First-principles data

## the reaction RuOF4* → RuOF3* + F* on Ru(0001) precovered with 13.8 Al per nm², 1.02 nm² cell
RPBE//rev-vdW-DF2 results
remark: further bonds break past the saddle
apparent activation barrier, referenced to the gas-phase reactant: -6.10 eV
ΔE_TS relative to the clean surface (gas-phase reference for both): -3.26 eV